H interstitial in amorphous In-Sn-Zn-O (In:Sn:Zn = 1:1:1) (mean over O sites bonded to 2 In + 2 Sn) was studied in r2SCAN (remark: a learned potential made the glass; not checked against measurements), where its relative energy with respect to the average oxygen site, charge +1 equals 0.42 eV.
Within r2SCAN, a missing O atom with added F near the SiO2/Si(001) interface (model 3) (1.8 Å into the amorphous SiO2 from interface 1) (remark: one site in one model; one charge is only metastable; its depth differs with its charge; the same calculation in HSE06 missed its lab check) is found to have a defect level (0/-1) above EV of silicon of 0.80 eV.
A gain peak (mostly the umbrella of CH3 bonded to N) in the infrared difference spectrum (after less before, reacting groups only, field normal to the surface, 20 cm-1 line width) of the step Hf(NMe2)4 → Hf(NMe2)3* + NMe2* on bare Ge(100), with buckled dimers (p(2×2)) (1.3 nm² cell) was studied in r2SCAN+rVV10 (remark: not checked against measurements; the product may have lower forms), where its height-matched single-line IR intensity gained per simulation cell equals 2.3 km/mol.
Within r2SCAN+rVV10, a C atom (bonded to H and 2 C, and to 2 Co of the surface) of intact adsorbed MgCp2 on adsorbate-free Co (0001) facet (coverage 1.19 per nm²) (remark: partly dissociated, with a bond stretched by over 18%; at best metastable, as a reacted form is lower) is found to have a C–H bond length of 1.12 Å, a minimum bond distance r_min(C–C) of 1.44 Å, a largest bond length d(C–C) of 1.45 Å, a shortest C–Co bond length to the surface of 2.27 Å, a longest C–Co(surf) bond length of 2.37 Å and a z coordinate relative to the highest non-hydrogen atom of the slab without adsorbate of 2.0 Å.
Within ωB97M-V/C-PCM//B3LYP-D4, the aqueous cleavage of the Si-O bond of SiF3-OAl(OH)2(H2O) (a cluster model of a silicate of Al) by H3PO4 (3 further explicit waters, etchant at 1 mol/L, associative path) (remark: this method missed its lab check; includes the metal's uptake of water; the metal may hold too few waters; forms with a further bridge, which can be much lower, were left out) is found to have a relative Gibbs energy of the pre-reactive complex (25 °C, separated reactants as zero) of -22.1 kJ mol⁻¹, a ΔG at 25 °C from the separated reactants to the first transition state (Si–O bond formation with hydrogen transfer) of -1.5 kJ mol⁻¹, a Gibbs free energy at 25 °C of adduct intermediate Int1 referenced to the infinitely separated reactants of -27.8 kJ mol⁻¹, a Gibbs energy ΔG at 25 °C of transition state 2 (2 hydrogen transfers) referenced to infinitely separated reactants of 11.2 kJ mol⁻¹, a Gibbs energy ΔG of the 2nd intermediate (addition complex) relative to the infinitely separated reactants at 25 °C of -1.7 kJ mol⁻¹ and a G_rel of the 3rd TS (Si-O bond-forming step, T = 25 °C, zero at separated reactants) of -5.2 kJ mol⁻¹.
Within LDA, the P21/c monoclinic phase of Hf0.5Zr0.5O2 with Pr dopants at 6.25% of cation sites and charge-neutralizing O vacancies at 1.56% of sites (stress-free, one quasi-random Hf15Zr15Pr2O63 cell) (remark: not checked against measurements) is found to have a shortest cell edge in the pseudocubic setting of 5.102 Å, an intermediate pseudocubic lattice constant of 5.188 Å and a length of the longest pseudocubic cell edge of 5.254 Å.
An O vacancy with 2 N in place of 2 O beside it (charge +6; 0.7 Å into the amorphous In2O3 from the interface; nearest its centre are O at 1.1 Å, Hf at 1.2 Å and N at 2.1 Å) in a stack of a-HfO2 on a-In2O3 was studied in PBEsol on HSE06 geometries (remark: atoms' shifts narrowly missed their lab check; one small model of the interface; includes a wider rearrangement of the stack; an unsure alignment; atoms move off their sites; the defect has rebonded away from its first site), where its defect-induced O 1s core-level binding-energy shift without final-state effects, for an individual atom 1.1 Å from the defect centre equals 1.48 eV, its defect-induced Hf 4f core-level binding-energy shift without final-state effects, for an individual atom 1.2 Å from the defect centre equals 0.45 eV, its defect-induced O 1s core-level binding-energy shift without final-state effects, for an individual atom 2.5 Å from the defect centre equals 0.07 eV, its defect-induced O 1s core-level binding-energy shift without final-state effects, for an individual atom 2.6 Å from the defect centre equals 0.42 eV, its defect-induced O 1s core-level binding-energy shift without final-state effects, for an individual atom 2.7 Å from the defect centre equals 2.19 eV and its defect-induced In 3d core-level binding-energy shift without final-state effects, for an individual atom 2.8 Å from the defect centre equals 0.81 eV.
Sc substituting for Si next to a Si-on-C antisite in 4H-SiC (4H polytype, charge +3, Cs symmetry) was studied in PBEsol at r2SCAN's lattice, where its ⟨d(Si–C)⟩ over 3 C neighbors of the defect Si equals 1.861 Å.
Within PBEsol on r2SCAN geometries, densified glassy SiO2 with a single La interstitial (mean over cells' lowest sites) (remark: not checked against measurements; the glass is a bond-switching model) is found to have a trap level Et − Ev (3+/1+) of 2.31 eV and a trap level Et − Ev (1+/0) of 4.74 eV.
Within HISS, interstitial N in ordered Hf0.5Zr0.5O2 (Pc) (net spin 1 μB at charge +4 and 0 μB at charge +3, in a metastable form at charge +3) (remark: one charge is never the lowest (negative U); an unsure charge correction) is found to have a mass-weighted atomic displacement between the relaxed +4 and +3 charge states of 3.12 amu^½ Å and a largest single-atom relaxation between charge states +4 and +3 of 0.40 Å.
Within ωB97X-D3(BJ), the product complex of the gas-phase ligand exchange Rh(Me-amd)(CO)2 + Zn(C2H5)2 → Rh(C2H5)(CO)2 + Zn(Me-amd)(C2H5) (singlet; Me-amd: N,N'-dimethylacetamidinate) is found to have a distance between the Rh and N atoms whose bond is broken in the reaction of 2.09 Å, a MBO of the Rh–N bond that breaks in the reaction of 0.38, a distance between the Zn and C atoms whose bond is broken in the reaction of 2.68 Å, a MBO of the Zn–C bond that breaks in the reaction of 0.12, a Rh-C bond distance (bond that forms during the reaction) of 2.11 Å and a bond order (Mayer) of the Rh–C bond formed on going from reactants to products of 0.79.
a vertical stack of monolayer ZrS2 (top) and polar monolayer CuInP2Se6 (bottom) (√3×√3 on 1×1 cells, rotated by 30°, the polar layer strained to fit, as the polar layer's dipole switches from away from ZrS2 to toward it) was studied in optB86b-vdW (remark: not checked against measurements; rough, as the gap is nearly or fully closed), where its change in the vacuum electrostatic potential offset V_top − V_bottom equals 0.585 V, its change in valence band alignment (VBM of ZrS2 referenced to the polar layer's VBM) equals -0.255 eV, its shift in CB offset, ZrS2 edge minus polar-layer edge equals -0.273 eV and its mean electrostatic potential shift Δφ at the atoms of ZrS2 minus that at the atoms of the polar layer equals 0.266 V.